First-principles data

Calculations on Eu2AlH7 in C2/c, No. 15 with HSE06 hybrid DFT yield a theoretical direct band gap of 2.08 eV.

With HSE06 hybrid DFT, we obtain for YTiF7 in P2_1/c, No. 14 a theoretical direct band gap of 6.60 eV and a theoretical Eg (with SOC) of 6.59 eV.

With r2SCAN+rVV10, we obtain for CsScTeSe in R3m, No. 160 a theoretical direct band gap of 1.65 eV and a theoretical Eg (with SOC) of 0.91 eV.

With HSE06 hybrid DFT, we obtain for CaZnCl4 in I4_1/a, No. 88 a theoretical direct band gap of 5.96 eV and a theoretical Eg (with SOC) of 5.93 eV.

Calculations on Hf2ZrNi4Bi4 in I-42m, No. 121 with HSE06 hybrid DFT yield a theoretical direct band gap of 1.17 eV, a theoretical Eg (with SOC) of 0.62 eV and a theoretical direct band gap with SOC of 1.08 eV.

With r2SCAN meta-GGA, we obtain for Ba2AlPaO6 in Fm-3m, No. 225 a theoretical direct band gap of 3.60 eV and a theoretical Eg (with SOC) of 3.40 eV.

Calculations on LaYIn2Se4 in P2/m, No. 10 with HSE06 hybrid DFT yield a theoretical direct band gap of 1.37 eV and a theoretical Eg (with SOC) of 1.10 eV.

With HSE06 hybrid DFT, we obtain for RbKAuP in P21/m a theoretical direct band gap of 1.46 eV, a theoretical Eg (with SOC) of 1.39 eV and a theoretical direct band gap with SOC of 1.39 eV.